DFT results

compound & system & method & remark & log10 of the net turnover frequency in s⁻¹ at 150 °C, neglecting competing reactions & log10 of the net turnover frequency in s⁻¹ at 250 °C, neglecting competing reactions & log10 of the net turnover frequency in s⁻¹ at 350 °C, neglecting competing reactions \\
\hline
OH-terminated amorphous SiO2 (4.1 OH nm⁻²) & reaction [CH2O3S]H* + RuO4 → [CH2O3S]ORuO2(OH)* at a full inhibitor layer of methanesulfonic acid (bound by MeSO3H + OH* → CH3SO3* + H2O; 3.4 per nm²), less one molecule per cell,, lateral cell area 1.45 nm², under 10 Pa of gas & transition-state theory on ωB97M-V//r2SCAN+rVV10 & not checked against measurements; an unconfirmed saddle; one patch of a glass that a learned potential made; the slab has a lower form; with estimated vibrations & -10.7 & -8.7 & -7.2 \\